| Crystal | Space group | Method | Result | experimental value |
|---|---|---|---|---|
| Ba3Cu2(CN2)N2 | #115 | HSE06 | calculated minimum direct band gap 1.14 eV | - |
| ordered chalcopyrite zinc tin phosphide | - | HSE06 | calculated minimum direct band gap 1.68 eV; calculated band gap with SOC 1.65 eV | band gap = 1.45 eV (chalcopyrite, 300 K, direct, undoped) |
| CuFe2InSe4 | I-42m | r²SCAN | calculated minimum direct band gap 0.45 eV | - |
| TlGeIBr2 | Cm | HSE06 | calculated minimum direct band gap 1.09 eV | - |
| Ba5Sb2Te4F8 | Fmm2 | rev-vdW-DF2 | calculated minimum direct band gap 0.53 eV | - |
| InGaTe2 | #160 | HSE06 | calculated minimum direct band gap 0.72 eV | - |
| BiRhTe | P213 | r²SCAN | calculated minimum direct band gap 0.50 eV | - |
| Cs2TiOF4 | #99 | HSE06 | calculated minimum direct band gap 6.07 eV | - |